Calculated properties

interfacial Ge at coincident Ru(0001)/TaN(0001) (WC type, Ta-terminated) (solute on the most compressed Ru site, one per 1.01 nm², 16:13 cell match, 13.9° rotation, TaN strain 2.2% and 2.2%) was studied in r2SCAN (remark: not checked against measurements; an idealized interface, with no sites tried inside the TaN), where its segregation energy from a substitutional site in bulk Ru (negative if bound) equals -0.05 eV.

A Ga atom (bonded to 4 O; 3.80 Å from the defect) at an O vacancy (charge 0; the missing O was bonded to 2 Ga and 1 Zn; nearest metals Zn at 1.6 Å, Ga at 1.7 Å, Ga at 2.4 Å, Ga at 3.1 Å and Ga at 3.2 Å) in amorphous Ga-Zn oxide (Ga:Zn = 2:1) was studied in r2SCAN (remark: such values missed their lab check; a learned potential made the glass), where its quadrupole coupling C_Q of ⁷¹Ga equals -7.3 MHz and its field-gradient asymmetry η equals 0.84.

A Zn atom (bonded to 4 O; 3.42 Å from the defect) at interstitial H (charge -1; as H on metal; nearest metals Ga at 1.6 Å, Ga at 2.4 Å, Zn at 3.0 Å, Zn at 3.2 Å and Zn at 3.3 Å) in amorphous Ga-Zn oxide (Ga:Zn = 1:2) was studied in r2SCAN (remark: not checked against measurements; a learned potential made the glass; usually not the lowest form at this charge; includes a lasting rearrangement of the glass; without the cell's charged background, about 0.2 eV higher per unit of positive charge; with the core hole its sign may differ), where its initial-state Zn 1s binding-energy shift (relative to its element's mean in the defect-free film) equals -0.24 eV and its initial-state Zn 1s binding-energy shift (relative to the same atom without the defect) equals 0.07 eV.

the gas-phase dissociative electron attachment e⁻ + Ge(allyl)Cl3 → Ge(allyl)Cl2⁻ + Cl was studied in CCSD(T)//ωB97X-D3(BJ) (remark: not checked against measurements), where its thermochemical threshold energy at 0 K equals 0.94 eV.

An interstitial carbon atom (Cᵢ) in ZrSi₂ (zirconium disilicide) (space group #63) (most stable site, C taken from diamond) was studied in r2SCAN+rVV10 on rescaled r2SCAN geometries (remark: not checked against measurements), where its solution energy (without zero-point energy) equals 2.72 eV.

Within rev-vdW-DF2, the reaction AlI3* → AlI2* + I* on Al/Rh-terminated RhAl(110) precovered with 15.8 Rh per nm² (1.01 nm² cell) (remark: this method missed its lab check on clean surfaces' barriers; the surface itself rearranges) is found to have an energy of the transition state relative to the gas-phase reactant of -4.74 eV.

Within HSE06-D3(BJ)//r2SCAN+rVV10, the reaction H2Se(g) → SeH* + H* (dissociative adsorption; SeH goes to the In atom and H to the P atom) at two bonded surface atoms (bare In and bare P) on bare InP(110) (A = 1.47 nm² per surface cell) (remark: r2SCAN+rVV10 missed its lab check on barriers) is found to have an activation barrier (from the adsorbed state) of 0.74 eV, a transition-state energy (relative to the separated reactants) of -0.32 eV and a reverse barrier of 1.22 eV.

Within LAK on r2SCAN geometries, a Ga atom (with a share of the trapped electrons; neighbours O at 1.84 and 2.07 Å; nearest metal In at 2.75 Å; 0.8 Å from the defect) at an O vacancy with one H 2.7 Å away (charge -1; as H on metal; the missing O was bonded to 1 In and 2 Ga; the metals nearest to the vacant site are Ga at 0.8 Å, In at 2.3 Å, Ga at 2.8 Å, Ga at 3.2 Å and Ga at 3.5 Å) in amorphous In-Ga-O with In:Ga = 1:2 (remark: such values missed their lab check; a learned potential made the glass; metals trap two of the electrons, and in HSE06 such forms are almost never as stable as charge +1; the sign means little, as η is near 1) is found to have a quadrupole coupling C_Q of ⁷¹Ga of -44.9 MHz and a field-gradient asymmetry η of 0.94.

Within r2SCAN, an O atom (bonded to 3 Ga; 2.43 Å from the defect) at interstitial H (charge +1; as a hydroxyl; nearest metals Ga at 2.4 Å, Ga at 2.5 Å, Ga at 2.5 Å, Ga at 2.6 Å and Ga at 3.0 Å) in amorphous Ga2O3 (remark: not checked against measurements; a learned potential made the glass; without the cell's charged background, about 0.2 eV higher per unit of positive charge; with the core hole its sign may differ) is found to have an initial-state O 1s binding-energy shift (relative to its element's mean in the defect-free film) of -0.32 eV and an initial-state O 1s binding-energy shift (relative to the same atom without the defect) of 0.11 eV.

Within LAK on r2SCAN geometries, Zn2SnO4 (P4122) with W on 3.12% of the Zn sites (7.7×10²⁰ cm⁻³) (periodic array of neutral dopants, site beside 6 O, at the undoped r2SCAN lattice, site symmetry 2, no spin-orbit coupling) (remark: not checked against measurements) is found to have a Fermi level above the conduction band edge (undoped host with as many electrons in jellium) of 0.947 eV.

Within LAK on r2SCAN geometries, an O atom (bonded to 1 In and 2 Ga at 1.83 to 2.12 Å) in non-crystalline In–Ga–Zn oxide with [In]:[Ga]:[Zn] = 1:3:2 (defect-free, melt-quenched sample 8) (remark: such values missed their lab check; a learned potential made the glass) is found to have a quadrupole coupling C_Q of ¹⁷O of 4.56 MHz.

cyclo[CH₂CH₂CH₂CH₂CH₂]* -> cyclo[CH₂CH₂CH₂CH₂CH]* + H* on Al-terminated Ni₂Al₃(101̄1) was studied in harmonic transition-state theory on RPBE//rev-vdW-DF2 (remark: the reactant is unbound in this method, so this means little), where its log10 of the forward rate constant in s⁻¹ (200 °C) equals 1.3, its log10 of the forward rate constant in s⁻¹ (300 °C) equals 3.1 and its log10 of the forward rate constant in s⁻¹ (400 °C) equals 4.3.

Within r2SCAN, an O vacancy near the interface of orthorhombic HfO2(100) on amorphous Al2O3 (5.9 Å into the orthorhombic HfO2 from interface 1, at a site bonded to 3 Hf) (remark: one site in one model; shallow levels aren't counted; the defect moves or rebonds away from this site) is found to have a stable charge with the Fermi level at the VBM of orthorhombic HfO2 of 2 e and a stable charge with the Fermi level at the CBM of orthorhombic HfO2 of -2 e.

a single Ge-for-Ti substitution 0.8 Å under the mixed Si–Ti termination of TiSi(210) (lattice parameters b < c < a) was studied in BEEF-vdW on rescaled rev-vdW-DF2 geometries (remark: the same calculation in rev-vdW-DF2 missed its lab check on pure metals), where its substitution energy (Ge taken from solid Ge, Ti returned to solid Ti) equals 2.76 eV and its segregation energy (from the like site 5.1 Å deep, negative if this site is favored) equals -1.40 eV.

Within PBEsol ΔSCF on r2SCAN+rVV10 geometries, a Zr atom (in C6H18N3Zr; bonded to 3 N, and to O of the surface) of the adsorbed product of the step O-H* + Zr(NMe2)4 → O-Zr(NMe2)3* + HNMe2 on Ge(100)-(2×1) with one OH and one H coadsorbed on each dimer in a non-alternating arrangement along the row (at a coverage of 0.78/nm²) (remark: its lab check passed, but had no case like this; its calibration, in a metal, may not carry over; the product may have lower forms; less sure for a transition metal in a compound) is found to have a core-level Zr 3d5/2 binding energy (from the vacuum level of the adsorbate-free surface, calibrated to one measured line) of 184.77 eV.

Within RPBE//rev-vdW-DF2, the reaction 2 Co(iPr-amd)2(g) + 1/2 Si2Cl6(g) → Co2Si(s) + 7/2 CH3CH(CH3)NC(CH3)NC(CH3)CH3(g) + CH3CHCH2(g) + 1/2 CH3CN(g) + 3 HCl(g) + 1/2 NH3(g) (iPr-amd: N,N'-diisopropylacetamidinate) (remark: this method missed its lab check, putting depositions too far uphill) is found to have an electronic reaction energy of 1.30 eV, a reaction free energy with each gas at 1 bar (200 °C) of -4.28 eV, a reaction free energy with each gas at 1 bar (300 °C) of -5.30 eV and a reaction free energy with each gas at 1 bar (400 °C) of -6.32 eV.

An In atom (neighbours O at 2.08, 2.11, 2.16, 2.40 and 2.60 Å; H at 1.80 Å; nearest metal Zn at 3.05 Å; 1.8 Å from the defect) at interstitial H (charge -1; as H on metal; nearest metals In at 1.8 Å, Zn at 1.9 Å, Ga at 2.3 Å, In at 2.6 Å and In at 3.5 Å) in non-crystalline In–Ga–Zn oxide with [In]:[Ga]:[Zn] = 2:3:1 was studied in HSE06 ΔSCF on r2SCAN geometries (remark: not checked against measurements; a learned potential made the glass; usually not the lowest form at this charge; includes a lasting rearrangement of the glass; without the cell's charged background, about 0.2 eV higher per unit of positive charge), where its core-level In 3d binding-energy shift (relative to its element's mean in the defect-free film) equals 0.14 eV.

Within r2SCAN, an In atom (bonded to 6 O; 3.81 Å from the defect) at an O vacancy (charge +2; the missing O was bonded to 2 In and 2 Zn; nearest metals Zn at 2.3 Å, In at 2.3 Å, In at 2.4 Å, Zn at 2.9 Å and Zn at 3.2 Å) in non-crystalline In–Ga–Zn oxide with [In]:[Ga]:[Zn] = 1:1:2 (remark: not checked against measurements; a learned potential made the glass; includes a lasting rearrangement of the glass; without the cell's charged background, about 0.2 eV higher per unit of positive charge; with the core hole its sign may differ) is found to have an initial-state In 1s binding-energy shift (relative to its element's mean in the defect-free film) of 0.06 eV and an initial-state In 1s binding-energy shift (relative to the same atom without the defect) of 0.23 eV.

interstitial H in amorphous In2O3 (in cells of 150 atoms) (sample #1 (150 atoms), Fermi level at the CBM, relative to ½H₂) was studied in DD-PBE0 (remark: a learned potential made the glass; the activation energy is too high, to judge by measurements on In-Ga-Zn oxides), where its lowest formation energy plus long-range migration barrier (charge +1) equals -0.21 eV.

Within optB88-vdW//rev-vdW-DF2, EtCpH* → EtCp* + H* on the Rh(100) surface (EtCpH: 1-ethylcyclopentadiene) (remark: the same calculation in rev-vdW-DF2 missed its lab check) is found to have an activation barrier from the adsorbed reactant of 0.21 eV and an energy of the transition state relative to the gas-phase reactant of -2.38 eV.

An O atom (in a molecule with no bond to the surface; bonded to C and Si; one of 3 alike) of intact adsorbed (3-aminopropyl)triethoxysilane on hydroxylated (0001) surface of α-Al₂O₃ with a bridging OH density of 15.3 nm⁻² (at a coverage of 0.73/nm²) was studied in HSE06 ΔSCF on r2SCAN+rVV10 geometries (remark: not checked against measurements), where its core-level O 1s binding-energy shift (relative to O bonded to C and Si in gaseous APTES) equals -0.11 eV.

Within PBEsol on HSE06 geometries, a pair made of hafnium substituting for aluminum and germanium substituting for aluminum (Hf_Al–Ge_Al) in AlN (aluminum nitride) (q = -1, S = 1/2, approximate Cs symmetry) is found to have a net spin on all the Al atoms of 0.20 electrons, a net spin on all the Ge atoms of 0.17 electrons, a net spin on all the Hf atoms of 0.34 electrons and a net spin on all the N atoms of 0.30 electrons.

Within r2SCAN, a Ga atom (bonded to 4 O; 3.52 Å from the defect) at interstitial H (charge -1; as H on metal; nearest metals Ga at 1.7 Å, In at 1.8 Å, Zn at 3.0 Å, In at 3.0 Å and Zn at 3.1 Å) in non-crystalline In–Ga–Zn oxide with [In]:[Ga]:[Zn] = 2:1:2 (remark: such values missed their lab check; a learned potential made the glass; usually not the lowest form at this charge; includes a lasting rearrangement of the glass) is found to have a quadrupole coupling C_Q of ⁷¹Ga of -13.2 MHz and a field-gradient asymmetry η of 0.54.

Within PBEsol on r2SCAN geometries, La_Ru substitutional defect in amorphous Ru₅₀Zr₅₀ (arithmetic mean over sites) (remark: not checked against measurements; a learned potential made the glass; some hops differ from the host atom's; only 2 sites gave a value; sites were chosen for an easy hop of the host's atom) is found to have a binding energy to a neighbouring Ru vacancy (positive if they attract) of 0.48 eV.